{"formula": "SiH4 on GaN(10-10) with every top Ga capped by one NH2 and every top N capped by one H", "case": "coverage 1.01 per nm², intact", "xc": "r2SCAN+rVV10", "shortest adsorbate-surface Si(ads)···N(surf) contact (non-bonded) [angstrom]": 3.14, "largest change in Si-H bond length on adsorption [angstrom]": 0.008}
{"formula": "interstitial F atom in the subsurface layers of the Al/Co-terminated CoAl(110) slab", "case": "1.5 F atoms/nm², most stable site up to 2.15 Å deep", "xc": "rev-vdW-DF2", "height of F relative to the top atomic plane of the clean surface [angstrom]": -1.35, "shortest F–Al distance [angstrom]": 1.90, "shortest F–Co distance [angstrom]": 1.93, "atoms-in-molecules (AIM) charge of fluorine [e]": -0.95}
{"formula": "single H2O inserted into amorphous In-Ga-Zn oxide (2:1:3 cation ratio) as an intact molecule or an OH pair", "case": "at a site beside a void where it rests at charge 0 as two hydroxyls, with O bonded to Zn at 2.08 Å, In at 2.20 Å, In at 2.30 Å, and O bonded to Zn at 2.00 Å, Zn at 2.01 Å, Zn at 2.31 Å", "xc": "r2SCAN meta-GGA", "remark": "a learned potential made the glass; not checked against measurements, and a related check on crystals missed; one site in one model; includes a lasting rearrangement of the glass", "relative energy of the two-OH form (intact molecule taken as zero) [eV]": -0.49}
{"formula": "electron-impact ion-pair formation from gas-phase AsH2Cl giving AsH2⁺ and Cl⁻", "xc": "CCSD(T)//ωB97X-D3(BJ)", "remark": "not checked against measurements", "thermodynamic threshold energy at 0 K [eV]": 8.90}
{"formula": "Ruddlesden-Popper form of Sr2TiO4", "case": "(001) film at +0.5% biaxial strain, space group I4/mmm, the ideal Ruddlesden-Popper cell's axes a ≤ b", "xc": "DFT-LDA", "remark": "not checked against measurements", "a [angstrom]": 3.854, "b-axis length [angstrom]": 3.854, "unit-cell dimension c [angstrom]": 12.338, "volume per formula unit [Å³]": 91.61, "average M–X–M angle between connected octahedra [deg]": 180.0}
{"formula": "IrCl2(NH2)(g) dissociating to IrCl2(g) and NH2(g)", "xc": "ωB97M-V//ωB97X-D3(BJ)", "remark": "not checked against measurements", "bond cleavage energy at 0 K [eV]": 2.53}
{"formula": "β-Si3N4", "sg": "P63/m", "case": "B on Si's site next to C on N's site, charge +2, on the N site with 3 Si at 1.73 Å, atom: B with 3 N at 1.46 to 1.52 Å, part of the defect", "xc": "PBEsol ΔSCF on r2SCAN geometries", "remark": "such values missed their lab check, which had only other elements", "ΔE_B(B 1s) relative to B_Si (q = -1) [eV]": 1.47}
{"formula": "Sb substituting for Si at the Σ11 (113)[1-10] symmetric tilt grain boundary in fluorite CoSi2", "case": "most stable site, one solute atom per 0.94 nm²", "xc": "r2SCAN meta-GGA", "nearest Co neighbor distance of the Sb solute [angstrom]": 2.47, "nearest Si neighbor distance of the Sb solute [angstrom]": 2.69, "Voronoi volume of the Sb solute [Å³]": 16.9}